compound, case, method, remark, "E_th (thermochemical, 0 K) [eV]"
"dissociative electron ionisation of an isolated BOBr molecule giving neutral BBr, O⁺ and 2 outgoing electrons", -, CCSD(T)//ωB97X-D3(BJ), not checked against measurements, 21.68
the gas-phase dissociative electron attachment e⁻ + Ta(NMe2) → Ta⁻ + NMe2, -, r2SCAN-D4//ωB97X-D3(BJ), not checked against measurements; an atom's spin-orbit lowering may be too small, 3.48
ReBr4 + Br⁻ channel of DEA to gaseous ReBr5, -, PBE0-D3(BJ)//ωB97X-D3(BJ), not checked against measurements, -1.15
"gas-phase electron–SbFBr2 collision process yielding the SbBr2⁺ fragment ion, a neutral F atom and 2 free electrons", -, r2SCAN-D4//ωB97X-D3(BJ), not checked against measurements, 12.64
gas-phase ion-pair formation e⁻ + Nb(NtBu)H3 → NbH3⁻ + NtBu⁺ (rearranged) + e⁻, -, CCSD(T)//ωB97X-D3(BJ), not checked against measurements; some of this molecule's thresholds have a large triples correction, 11.10
gas-phase dissociative electron attachment e⁻ + SiEt(OMe)3 → SiEt(OMe)2⁻ + OCH3, -, ωB97M-V//ωB97X-D3(BJ), not checked against measurements, 3.99
gas-phase ion-pair formation e⁻ + GaCl3(NMe3) → GaCl2(NMe3)⁺ + Cl⁻ + e⁻, -, B2GP-PLYP-D3(BJ)//ωB97X-D3(BJ), not checked against measurements, 7.31
gas-phase dissociative electron attachment e⁻ + AlCpCl2 → AlCl2 + Cp⁻, -, ωB97M-V//ωB97X-D3(BJ), not checked against measurements, 1.74
"dissociative electron ionization of gaseous (GaI3)2 to GaI3⁺, neutral GaI3 and 2 electrons", -, r2SCAN-D4//ωB97X-D3(BJ), not checked against measurements, 9.89
gas-phase dissociative electron attachment e⁻ + TiCp(NMe2)3 → TiCp(NMe2)2 + NMe2⁻, -, B2GP-PLYP-D3(BJ)//ωB97X-D3(BJ), not checked against measurements, 2.62
gas-phase dissociative electron attachment e⁻ + GaMe(O2CH) → GaMe + O2CH⁻, -, CCSD(T)//ωB97X-D3(BJ), not checked against measurements, -0.31
NbOBr + Br⁻ channel of DEA to gaseous NbOBr2, -, B2GP-PLYP-D3(BJ)//ωB97X-D3(BJ), not checked against measurements, 1.05
the gas-phase dissociative ionization e⁻ + (COF)2 → CFCFO⁺ + O + 2 e⁻, parent molecule: oxalyl fluoride, PBE0-D3(BJ)//ωB97X-D3(BJ), -, 17.92
the gas-phase dissociative ionization e⁻ + SeCl(NEtMe) → Se(NEtMe) + Cl⁺ + 2 e⁻, -, ωB97M-V//ωB97X-D3(BJ), not checked against measurements, 15.55
gas-phase ion-pair formation e⁻ + tBuOH → CH3C(CH2)(CH3)OH⁺ (rearranged) + H⁻ + e⁻, parent molecule: tert-butanol, CCSD(T)//ωB97X-D3(BJ), not checked against measurements, 9.56
HfHCl2⁻ formation by electron attachment to gas-phase HfHCl3 with loss of a neutral chlorine atom, -, PBE0-D3(BJ)//ωB97X-D3(BJ), not checked against measurements, 4.34